DFT results

Compound  Space group  Method  Electron MFP at room temperature from r²SCAN [nm]
Hf$_6$O  P$\bar{3}$1c, trigonal  phonons alone in r2SCAN, at 300 K  4.8
NiAs-type PtSb  P63/mmc  phonons alone in r2SCAN, at 300 K  6.7
Hf$_2$SnB$_2$  R$\bar{3}$m, rhombohedral  phonons alone in r2SCAN, at 300 K  10.4